First-principles data

BaAg4Sb2 (space group R-3m, rhombohedral), on the lattice of SrAg4Sb2
functional: MACE-MPA-0 (machine-learned potential)
lowest optical phonon frequency at Γ (imaginary shown as negative): 40.99 cm⁻¹

RuPtO4 (space group Cmmm, orthorhombic)
functional: AM05
volume per atom: 10.6 Å^3/atom

BeHgS2 (space group Pmn21, orthorhombic)
functional: PBEsol
remark: without LO-TO splitting
highest phonon wavenumber at q = 0 (without LO–TO splitting): 562 cm⁻¹

Lu4PAsBi2 (space group P2/m)
functional: PBEsol
formation enthalpy: -1.11 eV per atom